Simulation summary

Q: What does r2SCAN give for DyMnGe in Pnma?
A: The ρ is 8.14 g cm⁻³, the energy relative to competing phases is -13 meV atom⁻¹ and the DOS at the Fermi level is 0.84 per eV per atom.

Q: What does r2SCAN give for Hf$_{3}$C$_{2}$O (011) in Immm?
A: The surface energy per unit area is 1.9 J m⁻².

Q: What does Meep, on r2SCAN give for BiSc$_{6}$Se$_{5}$ in C2/m?
A: The polarization extinction ratio (PER) of the wire grid at 365 nm is 16.9 dB and the 365 nm transmittance as a wire-grid polarizer is 66 %.

Task: estimate the r2SCAN+U result for KFeMo$_{2}$O$_{8}$ in P$\bar{3}$m1.
Answer: incompressibility 41 GPa

Task: estimate the r2SCAN result for Co (cobalt) in Fm$\bar{3}$m.
Answer: ħω_p (minimum over directions) 7.99 eV, largest principal plasma frequency 7.99 eV, a-axis plasma frequency 7.99 eV, ħω_p,b 7.99 eV, c-axis plasma frequency 7.99 eV and root-mean-square Fermi speed ⟨v_F²⟩^(1/2) 6.55 10⁵ m/s

Task: estimate the r2SCAN+U result for Sr2Mo3O8 in P63mc.
Answer: magnetic moment 0.0 μB per atom

Q: What does PBEsol, from the optical spectrum give for Nd$_{6}$Zn$_{5}$ in I4/mmm (wavelength: 633, thickness: 10)?
A: The Drude plasma energy ħω_p is 3.33 eV.

Q: What does r2SCAN give for Nb$_{5}$GaSb$_{2}$ (210) in I4/mcm?
A: The surface energy per unit area is 1.9 J m⁻².

Task: estimate the r2SCANh result for BaW2O6 in C2/m.
Answer: heat of formation -2.5 eV/atom

Q: What does phonons alone in r2SCAN, at 300 K give for Sc$_{4}$TiN$_{5}$ in I4/m (spin-orbit: if heavy)?
A: The intrinsic (phonon-limited) resistivity ρ$_{e}$-ph at T = 300 K (r²SCAN plus SOC correction, if any) is 21.19 micro-ohm cm and the r2SCAN electron mean free path at 300 K, including any spin-orbit correction is 10.1 nm.

Q: What does HSE06 give for Sr3Ge2O7 in I4/mmm?
A: The calculated bandgap is 3.5 eV.

Task: estimate the r2SCAN+rVV10 result for the (20-23) surface of NbBe2 in P63/mmc.
Answer: surface energy per unit area 3.0 J m⁻²